| formula | symmetry | method | average volume per atom [Å^3/atom] |
|---|---|---|---|
| rhombohedral strontium hafnate | R-3c | DFT (PBEsol) | 13.5 |